Simulation summary

When the reaction Hf(NH3)Br3* → HfBr3* + NH3* on Hf/N-terminated HfN(100) is calculated with harmonic transition-state theory on RPBE//rev-vdW-DF2 (remark: a lower minimum than the products' lies just after the saddle), the log10 of the backward rate constant in site⁻¹ s⁻¹ at 300 °C and unit coverages is 7.0.